{"compound": "GaAs(110) surface without adsorbates", "system": "reaction AsH3(g) → AsH2* + H* (dissociative adsorption; AsH2 goes to the Ga atom and H to the Bi atom) at two bonded surface atoms (bare Ga and bare Bi), 1.35 nm² cell", "method": "HSE06-D3(BJ)//r2SCAN+rVV10", "remark": "not checked against measurements", "pre-reaction adsorption energy, negative when bound [eV]": -0.83, "ΔE_rxn from the separated reactants to the product [eV]": -0.23}
{"compound": "(OH + H)/Si0.5Ge0.5(100) (one Si–OH and one Ge–H per dimer, alternate sides of the row)", "system": "etch step (*Ge)2(*GeH)Si(OH) + HF(g) → (*Ge)2SiF(OH) + *GeH2 (HF breaking the Si-Ge dimer bond), at the Si that starts bonded to O at 1.66, Ge at 2.39, Ge at 2.39 and Ge at 2.46 Å, whose 2.46 Å bond breaks, 1.22 nm² cell", "method": "rev-vdW-DF2//r2SCAN+rVV10", "remark": "not checked against measurements; one random arrangement of the alloy", "initial-state adsorption energy Ead (negative for binding) [eV]": -0.63, "reaction energy ΔEr (product relative to isolated reactants) [eV]": -1.28}
{"compound": "GaAs(110) surface without adsorbates", "system": "reaction PH2C(CH3)3(g) → PHC(CH3)3* + H* (dissociative adsorption; PHC(CH3)3 goes to the As atom and H to the Ga atom) at two top atoms that face each other across a trough (bare Ga and bare As), 1.35 nm² cell", "method": "rev-vdW-DF2//r2SCAN+rVV10", "remark": "not checked against measurements", "pre-reaction adsorption energy, negative when bound [eV]": -1.01, "ΔE_rxn from the separated reactants to the product [eV]": -0.14}
{"compound": "α-cristobalite SiO2(101) surface with a single-silanol density of 4.9 nm⁻²", "system": "reaction O-BiCl2* + Sb(SiMe3)3 → O-BiCl(Sb(SiMe3)2)* + SiMe3Cl (ligand swap with a co-reactant; following O-H* + BiCl3 → O-BiCl2* + HCl; the grafted Bi is bonded to one O of the surface), 1.63 nm² cell", "method": "RPBE//r2SCAN+rVV10", "remark": "not checked against measurements", "pre-reaction adsorption energy, negative when bound [eV]": 0.37, "overall reaction energy, from separated reactants to separated products [eV]": -0.35, "product-complex energy relative to the separated reactants (products adsorbed, not yet desorbed) [eV]": 0.03, "energy cost of desorbing the gaseous product from the surface [eV]": -0.38}